Computed values

Br6 Lu1 Na1 Rb2 (Fm-3m, no. 225)
functional: r2SCAN+rVV10
cell volume per atom: 34 Å3/atom

SmV2O6(IO3) (Pbcm)
functional: DFT (r2SCAN)
ΔEf: -2.2 eV atom⁻¹